First-principles data

Task: estimate the r2SCAN+rVV10 result for amorphous indium zinc oxide (Zn/(In+Zn) = 0.32) (remark: a learned potential made the glass).
Answer: constant-volume specific heat (harmonic approximation, 500 K) 0.445 J/g·K and constant-volume specific heat (harmonic approximation, 600 K) 0.456 J/g·K

Task: estimate the r2SCAN+rVV10 result for amorphous La0.32Zr0.29Mg0.21Hf0.18Ox (remark: a learned potential made the glass; this method failed its lab check; its conductivities tend to be low).
Answer: k_AF (T = 300 K) 0.815 W m-1 K-1 and thermal diffusivity at 300 K 0.344 mm²/s

Q: What does r2SCAN+rVV10 give for amorphous hafnium lanthanum zirconium oxynitride (Hf0.4La0.36Zr0.24O1.213N0.404) (remark: a learned potential made the glass)?
A: The site-averaged Hf Born charge is 4.66 e, the site-averaged La Born charge is 4.27 e, the site-averaged N Born charge is -3.22 e, the site-averaged O Born charge is -2.66 e and the site-averaged Zr Born charge is 4.75 e.

Task: estimate the r2SCAN+rVV10 result for amorphous aluminum silicon oxynitride (Al0.75Si0.25O0.65N0.65) (remark: a learned potential made the glass).
Answer: electronic contribution to the dielectric constant 3.51 and ε(0) 9.59